{"compound": "amorphous InGaZnO₄ (quenching rate = 270 K/ps) with one O atom replaced by Cl", "method": "HSE06 (relaxed in HSE06)", "remark": "a learned potential made the glass; not checked against measurements", "standard deviation over sites of the Fermi level, counted upwards from the conduction band minimum, at which the ion takes two electrons and parts into a neutral O vacancy and a distant ion (charge +1) [eV]": 0.39}